Zn₂SnO₄ (P₄₁₂₂), with 12.5% of Zn replaced by Mo (3.1 × 10^21 cm^-3), neutral dopants periodically arranged on sites with 6-fold oxygen coordination, undoped lattice constants from r2SCAN, SOC omitted by LAK on r2SCAN geometries (remark: the same calculation in HSE06 missed its lab check) → electron optical mass 0.648 m₀, unscreened plasma frequency 2.56 eV
ZnO (P63mc) with Mo on 6.25% of the Zn sites (2.6×10²¹ cm⁻³), periodic array of neutral dopants, at the undoped r2SCAN lattice, site symmetry m, no spin-orbit coupling by r²SCAN (remark: the same calculation in HSE06 missed its lab check; another form is close in energy, and other methods may prefer it) → electron optical mass 0.704 m₀, unscreened plasma frequency 2.28 eV